Q: What does HSE06 on r2SCAN geometries give for a Zn atom (bonded to 4 O at 1.98 to 2.08 Å) in amorphous InZnO_x (In/Zn = 1/1) (defect-free, quenched sample 5) (remark: such values missed their lab check; a learned potential made the glass; the sign means little, as η is near 1)?
A: The ⁶⁷Zn quadrupole coupling constant (C_Q) is -16.1 MHz.

Task: estimate the r²SCAN result for a Zn atom (bonded to 4 O; 2.48 Å from the defect) (the higher in coupling of 2 such) at interstitial H (charge -1; as a hydroxyl; nearest metals Zn at 2.5 Å, Zn at 2.5 Å, Zn at 2.5 Å, Zn at 2.8 Å and Ga at 3.2 Å) in non-crystalline In–Ga–Zn oxide with [In]:[Ga]:[Zn] = 1:1:4 (remark: such values missed their lab check; a learned potential made the glass; it may ionize in a larger cell; metals trap two of the electrons, and in HSE06 such forms are almost never as stable as charge +1).
Answer: ⁶⁷Zn quadrupole coupling constant (C_Q) 19.4 MHz and quadrupole asymmetry parameter η 0.80

Task: estimate the r²SCAN result for a Zn atom (bonded to 3 O at 1.80 to 2.03 Å) in amorphous Ga-Zn oxide (Ga:Zn = 1:5) (defect-free, quenched sample 3) (remark: such values missed their lab check; a learned potential made the glass; the sign means little, as η is near 1).
Answer: ⁶⁷Zn quadrupole coupling constant (C_Q) -47.5 MHz and quadrupole asymmetry parameter η 0.99

Q: What does HSE06 on r2SCAN geometries give for a Zn atom (bonded to 4 O at 1.95 to 2.11 Å) in amorphous Ga-Zn oxide (Ga:Zn = 2:1) (defect-free, quenched sample 5) (remark: such values missed their lab check; a learned potential made the glass)?
A: The ⁶⁷Zn quadrupole coupling constant (C_Q) is 25.2 MHz.